With PBE-D3(BJ), we obtain for SiO2 with the AFI framework at 370 K and 5 bar a lattice energy relative to the quartz form of 9.4 kJ/mol per T.